Re [P6$_3$/mmc], freestanding 1.19-nm-thick (10$\bar{1}$0)-oriented thin film, thickness 10 atomic layers, two Re-terminated surfaces, each cut 0.80 Å above the underlying layer, T = 300 K, I ∥ [1$\bar{2}$10] | PBEsol + non-self-consistent spin-orbit coupling on rescaled r²SCAN geometries (remark: not checked against measurements) | G$_{ball}$/W (ΔE$_F$ = -0.2 eV): 15.0 G₀/nm | G$_{ball}$/W (ΔE$_F$ = -0.1 eV): 15.0 G₀/nm | G$_{ball}$/W (ΔE$_F$ = +0.1 eV): 14.8 G₀/nm | G$_{ball}$/W (ΔE$_F$ = +0.2 eV): 15.0 G₀/nm
ferroelectric LiNbO$_3$, manganese substitutional on niobium | HSE06 hybrid DFT (remark: less sure for a partly filled d or f shell; a charge may not be stable; the host's gap is unsure; this method missed its lab check) | double donor level (2+/+) above E$_v$: 1.17 eV | double donor level (2+/+) below E$_c$: 3.96 eV | donor level (+/0) above E$_v$: 1.24 eV | donor ionization energy (+/0): 3.89 eV | acceptor ionization energy (0/-): 1.38 eV | acceptor level (0/-) below E$_c$: 3.75 eV
wurtzite-structure CdSe (P6₃mc) with an Ga concentration of 1.1×10²¹ cm⁻³, i.e. 6.25% of the Cd replaced, ordered neutral dopants, r2SCAN+rVV10 lattice parameters of the pristine host, spin-orbit coupling neglected | r2SCAN meta-GGA (remark: not checked against measurements) | Fermi energy measured from the bottom of the conduction band for rigid filling of the undoped host bands with as many electrons: 1.498 eV | electronic density of states at E$_F$ from the undoped band structure, rigidly filled with the same number of conduction electrons: 2.2e+21 per eV per cm³
monoclinic HfO$_2$ [P2$_1$/c], complex formed by a sulfur substitutional on oxygen and a lanthanum substitutional on hafnium, q = 0, S = 1/2, 3-fold coordinated O site with a mean Hf–O distance of 2.08 Å, approximate C1 symmetry | DD-PBE0 on HSE06 geometries (remark: this charge is never the stable one) | total hafnium spin population: 0.00 electrons | total lanthanum spin population: 0.03 electrons | total oxygen spin population: 0.43 electrons | total sulfur spin population: 0.55 electrons